SrZnAsBr (space group R-3m) | r²SCAN+rVV10 | E(VB) − E(VB−1): 0.00 eV
La$_{3}$ScO$_{6}$ (space group #36) | r2SCAN | E(VB) − E(VB−1): 0.00 eV
FrBiCdCl6 (space group P312) | r²SCAN+rVV10 | E(VB) − E(VB−1): 0.43 eV
La$_{3}$InSe$_{6}$ (space group #36) | r²SCAN+rVV10 | E(VB) − E(VB−1): 0.03 eV
CsScP$_{2}$S$_{7}$ (space group #5) | r²SCAN+rVV10 | E(VB) − E(VB−1): 0.16 eV
potassium zinc phosphate (space group #33) | r2SCAN | E(VB) − E(VB−1): 0.00 eV
CuScSnTe$_{3}$ (space group #62) | r²SCAN+rVV10 | E(VB) − E(VB−1): 0.07 eV
Cs$_{2}$Pb$_{2}$Si$_{2}$O$_{7}$ (space group #164) | r2SCAN | E(VB) − E(VB−1): 0.00 eV
Y2ZnS4 (space group Pnma) | r2SCAN | E(VB) − E(VB−1): 0.00 eV
Ba$_{8}$Bi$_{4}$H$_{2}$O (space group #139) | r²SCAN+rVV10 | E(VB) − E(VB−1): 0.00 eV
C$_{16}$H$_{8}$F$_{6}$O$_{2}$ (space group #14) | r²SCAN+rVV10 | E(VB) − E(VB−1): 0.00 eV
Li$_{2}$Ca$_{2}$Si$_{2}$O$_{7}$ (space group #178) | r2SCAN | E(VB) − E(VB−1): 0.00 eV
RbSb$_{2}$Se$_{4}$ (space group #2) | r²SCAN+rVV10 | E(VB) − E(VB−1): 0.29 eV
Ho$_{3}$CuSiSe$_{7}$ (space group #173) | r2SCAN | E(VB) − E(VB−1): 0.00 eV
C$_{14}$H$_{15}$N$_{3}$O (space group #4) | r²SCAN+rVV10 | E(VB) − E(VB−1): 0.00 eV
RuSbAs (space group #14) | r2SCAN | E(VB) − E(VB−1): 0.00 eV
C$_{19}$H$_{14}$N$_{4}$OS (space group #2) | r²SCAN+rVV10 | E(VB) − E(VB−1): 0.01 eV
ordered CdSe$_{0.75}$S$_{0.25}$ (space group #31) | r²SCAN+rVV10 | E(VB) − E(VB−1): 0.00 eV
ordered Cs$_{0.5}$Li$_{0.5}$TlBr$_{4}$ (space group #155) | r²SCAN+rVV10 | E(VB) − E(VB−1): 0.00 eV
rutile (titanium dioxide) | r2SCAN | E(VB) − E(VB−1): 0.48 eV
C$_{13}$H$_{10}$N$_{2}$O$_{3}$ (space group #2) | r²SCAN+rVV10 | E(VB) − E(VB−1): 0.27 eV
RbLi2ScCl6 (space group R-3, #148) | r²SCAN+rVV10 | E(VB) − E(VB−1): 0.00 eV
ordered Ba$_{0.5}$Sr$_{0.5}$SO$_{3}$ (space group #15) | r2SCAN | E(VB) − E(VB−1): 0.16 eV
scheelite-type lutetium orthovanadate | r2SCAN | E(VB) − E(VB−1): 0.00 eV